When an O atom (bonded to 2 In and 1 Ga at 1.84 to 2.13 Å) in amorphous indium gallium zinc oxide with an atomic ratio of In:Ga:Zn = 1:2:1 (quenched sample no. 3, free of defects) is calculated with r2SCAN (remark: such values missed their lab check; a learned potential made the glass; the sign means little, as η is near 1), the C_Q(¹⁷O) is 4.77 MHz and the electric-field-gradient (EFG) asymmetry η is 0.92.

When t-ZrO2:Sc (P42/nmc) with 6.25% Sc on the cation sublattice and 1.56% charge-compensating V_O on the O sublattice (stress-free, Zr30Sc2O63 SQS supercell, one configuration) is calculated with HSE06 (remark: not checked against measurements), the ε∞ (mean) is 4.70.

When the gas-phase dissociative ionization e⁻ + Hf(OEt) → Hf + OEt⁺ (rearranged) + 2 e⁻ is calculated with B2GP-PLYP-D3(BJ)//ωB97X-D3(BJ) (remark: not checked against measurements; an atom's spin-orbit lowering may be too small), the thermodynamic threshold (T = 0 K) is 11.59 eV.

We ran r2SCAN on F interstitial in amorphous In-Ga-Zn-O (In:Ga:Zn = 1:1:2) (-1 charge state, F as fluoride coordinated to Ga (1.90 Å) and In (2.22 Å)) (remark: a learned potential made the glass) and found that its harmonic frequency of the defect's highest localized mode with the host clamped is 436 cm^-1 and its atoms-in-molecules (AIM) charge on that fluorine atom is -0.79 e.

When P42/nmc-phase Hf0.5Zr0.5O2 with 12.5% V cation substitution compensated by vacancies on 3.12% of the cation sites (stress-free, Zr14Hf13V4O64 SQS supercell, one configuration) is calculated with LDA (remark: not checked against measurements; the tetragonal cell is distorted, and is tetragonal only on average), the shortest axis of the pseudocubic unit cell is 5.004 Å, the intermediate edge length of the pseudocubic cell is 5.006 Å and the longest edge of the pseudocubic cell is 5.175 Å.

When the homogeneous gas reaction SiHCl3 + SiCl2 → SiHCl2SiCl3 (bond insertion) is calculated with ωB97M-V//ωB97X-D3(BJ) (remark: this method missed its lab check on activation energies), the ΔH‡(298 K) relative to separated reactants on the singlet surface is 52.9 kJ/mol.

When the Σ7 (321)[-111] symmetric tilt grain boundary in diamond-cubic Ge is calculated with HSE06 (remark: not checked against measurements), the work of separation is 1.78 J/m².

When CHCCH adsorbed on Si-terminated CoSi2(111) precovered with 16.1 Si per nm² (1.12 nm² cell) is calculated with rev-vdW-DF2, the sum of net atomic Bader charges over the adsorbate is -1.28 e, the ΔWF on adsorption is -0.31 eV and the wavenumber of the stiffest harmonic adsorbate mode is 3048 cm^-1.

We ran binary-encounter-Bethe (BEB) theory on Hartree-Fock orbitals with an ωB97M-V threshold on gaseous FeMe2 (name: dimethyliron) (remark: not checked against measurements; Hartree-Fock's electronic state may differ from DFT's) and found that its maximum total ionisation cross section by electron impact is 9.71 Å² and its incident electron energy at maximum ionization cross section is 73 eV.

We ran r2SCAN on an In atom (bonded to 5 O; 3.72 Å from the defect) at interstitial H (charge -1; as H on metal; nearest metals Ga at 1.7 Å, In at 2.0 Å, Ga at 2.7 Å, In at 3.3 Å and In at 3.3 Å) in amorphous In-Ga mixed oxide with a molar In-to-Ga ratio of 1:1 (remark: such values missed their lab check, which had only other elements; a learned potential made the glass; usually not the lowest form at this charge) and found that its C_Q(¹¹⁵In) is 245 MHz and its electric-field-gradient (EFG) asymmetry η is 0.05.

We ran r2SCAN on a random hcp Ru0.917Pt0.083 alloy and found that its mean q_Bader(Ru) is 0.05 e and its mean q_Bader(Pt) is -0.54 e.

When the reaction Mo(CH3C(CH2)(CH3)N)((CH3)3CN)(N(CH3)2)2* → Mo((CH3)3CN)(N(CH3)2)2* + CH3C(CH2)(CH3)N* on Si-terminated hexagonal MoSi2(10-11) is calculated with harmonic transition-state theory on rev-vdW-DF2 (remark: this method missed its lab check on barriers; the saddle has no imaginary mode on a rigid slab; the barrier may be too low, as DFT didn't follow the whole path), the log10 of the rate constant of the forward reaction in s⁻¹ at 200 °C is 4.2, the log10 of the rate constant of the forward reaction in s⁻¹ at 300 °C is 6.0, the log10 of the rate constant of the forward reaction in s⁻¹ at 400 °C is 7.3 and the log10 of the reverse rate constant in s⁻¹ at 300 °C, per site at unit coverages is -0.6.